Computed values

We ran r2SCAN+rVV10 on N2H4/(2×2)-O/Ru(0001) with a quarter monolayer of hcp-site O (non-dissociative adsorption, θ = 0.99 nm⁻²) (remark: not checked against measurements) and found that its energy of adsorption, negative when adsorption is favorable is -1.84 eV.
We ran RPA@PBEsol//r2SCAN+rVV10 on AlMe3 adsorbed on Si(111), with one CH3 on each top Si atom (non-dissociative adsorption, θ = 0.87 nm⁻²) (remark: not checked against measurements; counts from the monomer, though the vapour can be largely dimers) and found that its energy of adsorption, negative when adsorption is favorable is -0.31 eV.
When Hf(NEtMe)4 adsorbed on fluorinated monoclinic HfO2(-111), with 18.3 F per nm² (non-dissociative adsorption, θ = 0.76 nm⁻²) is calculated with ωB97M-V//r2SCAN+rVV10 (remark: not checked against measurements; the surface is metastable, as it has a lower form; a bond of the surface opens), the energy of adsorption, negative when adsorption is favorable is -1.64 eV.
We ran HSE06-D3//r2SCAN+rVV10 on bis(1-dimethylamino-2-propoxo)copper adsorbed on hydroxylated α-Al2O3(0001), with 15.3 bridging OH per nm² (non-dissociative adsorption, θ = 0.73 nm⁻²) (remark: not checked against measurements) and found that its energy of adsorption, negative when adsorption is favorable is -1.68 eV.
We ran RPBE-D3//r2SCAN+rVV10 on Ga(NMe2)3 adsorbed on α-cristobalite SiO2(101) with 4.9 single silanols per nm² (non-dissociative adsorption, θ = 0.61 nm⁻²) (remark: the same calculation in r2SCAN+rVV10 missed its lab check; counts from the monomer, though the vapour can be largely dimers; at best metastable, as a reacted form is lower in r2SCAN+rVV10) and found that its energy of adsorption, negative when adsorption is favorable is -1.17 eV.
When N(CH3)3/Mo(110) is calculated with rev-vdW-DF2 (remark: this method missed its lab check), the Ead (negative = bound) is -1.18 eV and the reaction energy to form it from the gases CH4, NH3 and H2 is 1.45 eV.
We ran r2SCAN+rVV10//rev-vdW-DF2 on adsorbed CH3CH2CH3 on Si-terminated TaSi2(10-12) (remark: the same calculation in rev-vdW-DF2 missed its lab check) and found that its Ead (negative = bound) is -0.33 eV and its ΔE_form (ref. CH4(g) and H2(g)) is 1.18 eV.
We ran r2SCAN+rVV10 on GaMe3 adsorbed on bare TiN(111), ending in Ti (non-dissociative adsorption, θ = 1.08 nm⁻²) (remark: this method missed its lab check; the slab's magnetism is unchecked; the slab's magnetism is probably much exaggerated; at best metastable, as a reacted form is lower in r2SCAN+rVV10) and found that its energy of adsorption, negative when adsorption is favorable is -2.29 eV.
When CF4 on clean Si0.5Ge0.5(100)-p(2×2) with buckled dimers (non-dissociative adsorption, θ = 0.82 nm⁻²) is calculated with r2SCAN+rVV10 (remark: this method missed its lab check; one random arrangement of the alloy), the energy of adsorption, negative when adsorption is favorable is -0.23 eV.
When O2 adsorbed on bare CoSi2(111), ending in a Si-Co-Si trilayer (coverage 0.91 per nm², intact) is calculated with r2SCAN+rVV10 (remark: not checked against measurements; at best metastable, as a reacted form is lower in r2SCAN+rVV10; a bond of the surface opens), the energy of adsorption, negative when adsorption is favorable is -2.20 eV.